Calculations on near-interfacial V_O in an amorphous La2O3/SiO2 bilayer, both layers amorphous (site in the amorphous La2O3 film, 4.9 Å off interface 1, CN = 4 (La)) with HSE (remark: one site in one model; includes a wider rearrangement of the stack; the carrier is trapped on other atoms nearby; not converged with the cell's size; this method missed its lab check) yield a U_eff = E(q+1) + E(q−1) − 2E(q) at q = 0 of 0.38 eV and a U_eff = E(q+1) + E(q−1) − 2E(q) at q = -1 of 0.19 eV. With PBEsol on HSE06 geometries, we obtain for the Nb–La complex (Nb_Hf–La_Hf) in monoclinic hafnium dioxide (charge +2, spin 1, about C1 symmetry, nucleus: Hf with 7 O at 2.02 to 2.51 Å, 6.39 Å from the atom with the most spin) a Voronoi spin population of the atom of -0.009 electrons. With collision-limit rate theory on PW6B95-D3(BJ)//ωB97X-D3(BJ), we obtain for the ligand-exchange pathway from Zr(CH3)Cl3 + Al(CH3)3 to Zr(CH3)2Cl2 + Al(CH3)2Cl in the gas phase (remark: not checked against measurements; no saddle was found, and the real rate may be far lower) an upper bound on log10(k∞/cm³ molecule⁻¹ s⁻¹) at 100 °C of -12.3, an upper bound on log10(k∞/cm³ molecule⁻¹ s⁻¹) at 200 °C of -11.5, an upper bound on log10(k∞/cm³ molecule⁻¹ s⁻¹) at 300 °C of -11.0 and an upper bound on log10(k∞/cm³ molecule⁻¹ s⁻¹) at 400 °C of -10.6. With r²SCAN, we obtain for the N–Li complex (N_O–Li_Mg) in rock-salt magnesia (charge +3, Cs symmetry, atom: the defect's N, with 2 O, 1 Li and 3 Mg as neighbours) an on-site force constant along the stiffest axis (all other atoms fixed) of 34.6 eV/Å², an on-site force constant along the intermediate principal axis (all other atoms fixed) of 22.5 eV/Å² and an on-site IFC (softest axis, other atoms fixed) of 11.9 eV/Å².